{"formula": "ordered PtS0.5Se1.5", "case": "free-standing 2D crystal, biaxial strain ε∥ = +1%", "xc": "DFT-PBE", "remark": "doubtful", "EA [eV]": 4.26}
{"formula": "copper chloride (CuCl2)", "case": "free-standing 2D crystal, uniaxial ΔL/L0 = +1.5% along the in-plane direction orthogonal to a shortest lattice vector", "xc": "DFT-PBE", "remark": "doubtful", "EA [eV]": 6.36}
{"formula": "Bi2Te2Se", "case": "free-standing 2D crystal", "xc": "DFT-HSE06", "EA [eV]": 4.40}
{"formula": "mercury tin bromide (Hg2SnBr6)", "case": "free-standing 2D crystal", "xc": "PBE+D3(BJ)", "EA [eV]": 5.01}
{"formula": "BiSbTe3", "case": "free-standing 2D crystal", "xc": "DFT-PBE", "EA [eV]": 4.47}
{"formula": "titanium sulfide (TiS2)", "case": "free-standing 2D crystal, same cell size and shape as TiSe2", "xc": "DFT (LDA)", "EA [eV]": 5.91}
{"formula": "ordered Hf0.5Zr0.5Se2", "case": "free-standing 2D crystal", "xc": "SCAN", "EA [eV]": 5.09}
{"formula": "PtPdSe2S2", "case": "free-standing 2D crystal, uniaxially strained by +1.5% along a shortest lattice vector", "xc": "SCAN", "EA [eV]": 4.16}
{"formula": "HfSe2", "case": "sheet", "xc": "PBE+SOC", "EA [eV]": 4.94}
{"formula": "HAlO2", "case": "free-standing 2D crystal", "xc": "DFT-PBE", "EA [eV]": 1.45}
{"formula": "ZrHfSiGeTe8", "case": "free-standing 2D crystal, uniaxially strained by +1% along a shortest lattice vector", "xc": "HSE06@PBE", "EA [eV]": 3.70}
{"formula": "Al2NCl", "case": "free-standing 2D crystal", "xc": "DFT-PBE", "EA [eV]": 2.91}
{"formula": "CdBr2", "case": "sheet", "xc": "PBEsol+D3", "EA [eV]": 3.52}
{"formula": "Ti4Se4TeS3", "case": "free-standing 2D crystal", "xc": "DFT-HSE06", "remark": "doubtful", "EA [eV]": 5.16}
{"formula": "ordered PbS0.5Se0.5", "case": "free-standing 2D crystal", "xc": "rev-vdW-DF2", "remark": "doubtful: the k-points may have missed a band edge, or a crossing of bands", "EA [eV]": 3.65}
{"formula": "MnPbCl2I2", "case": "free-standing 2D crystal, biaxial strain ε∥ = +4.8%", "xc": "revPBE", "EA [eV]": 3.83}